DFT results

| formula | symmetry | system | functional | remark | result |
|---|---|---|---|---|---|
| Ti2Ru3Ni2Al3 | P4mm, #99 | Va_Ni^{×} center (next to 8 Al, 4 Ni and 2 Ru), simulation box of 40 atoms | HSE | - | near-Fermi-level density of states (DOS, window half-width ≈ 0.4 eV) 0.256 states/eV per atom |
| LaCuZnGa2 | I-4m2, #119 | - | BEEF-vdW | - | near-Fermi-level density of states (DOS, window half-width ≈ 0.4 eV) 0.457 states/eV per atom |
| CuAg3 | P6_3/mmc, #194 | - | r²SCAN | - | near-Fermi-level density of states (DOS, window half-width ≈ 0.4 eV) 0.291 states/eV per atom; ΔH_mix from the P63/mmc end members Ag and Cu 83.77 meV/atom |
| Ba4GeP | P4/mmm, #123 | Va_Ba^{×} center, simulation box of 24 atoms | r²SCAN+SOC | doubtful: the average over energy may be far from the value at the Fermi level itself, and can even change the other way | near-Fermi-level density of states (DOS, window half-width ≈ 0.4 eV) 0.490 states/eV per atom |
| Sc3Hf3MnSe2 | P-62m | - | rVV10 | - | near-Fermi-level density of states (DOS, window half-width ≈ 0.4 eV) 1.010 states/eV per atom; Γ-point frequency of the computational cell's topmost phonon branch 227.1 cm-1 |
| Sr2AgGa3Ge4 | P-4m2, #115 | Ag_Ga^{×} center (5-fold site), simulation box of 30 atoms | GGA-PBEsol | - | near-Fermi-level density of states (DOS, window half-width ≈ 0.4 eV) 0.329 states/eV per atom |
| NiAl3 | Pnma | Si substituting for Ni, 1 in 8 | HSE | - | near-Fermi-level density of states (DOS, window half-width ≈ 0.4 eV) 0.208 states/eV per atom |
| HfCo4Al3 | P4/mmm, #123 | Va_Al^{×} center (site 3 of 3), simulation box of 32 atoms | GGA-PBEsol | - | near-Fermi-level density of states (DOS, window half-width ≈ 0.4 eV) 0.568 states/eV per atom; net spin magnetic moment per cell 0.000 μ_B; largest local spin magnetic moment μ_spin 0.000 μ_B |